Task: estimate the HSE06 on r2SCAN+rVV10 geometries result for a substrate-free HfO2 film 6 cation layers thick, cut parallel to the (001) plane of the monoclinic P21/c crystal (uncapped, biaxial strain: -1.5%) (remark: this method missed its lab check; the k-mesh can miss a band edge).
Answer: mean bulk-based ionization potential (IP) of the top and bottom surfaces 8.64 eV

Q: What does HSE06 on r2SCAN+rVV10 geometries give for a substrate-free Hf0.5Zr0.5O2 film with a thickness of 6 cation layers, cut parallel to the (001) plane of the polar Pca21 crystal (alternating hafnium and zirconium planes, polar direction c, 1 by 2 cell of area 53 Å² in which the positive face gains 3 OH⁻ and the negative face gains 3 H⁺) (remark: this method missed its lab check; sensitive to the arrangement of H; the k-mesh can miss a band edge)?
A: The depth of the bulk valence band maximum below the vacuum level of the positive polar face is 8.13 eV and the bulk-based ionization potential (IP) of the negative polar face is 7.41 eV.

Task: estimate the r2SCAN+rVV10 result for a free-standing (010) film of 6 cation layers cut from monoclinic (P21/c) ZrO2 (with 2 × (O added as a peroxide) on each face per 27 Å² cell) (remark: the same calculation in HSE06 missed its lab check; the k-mesh can miss a band edge).
Answer: mean bulk-based ionization potential (IP) of the top and bottom surfaces 8.21 eV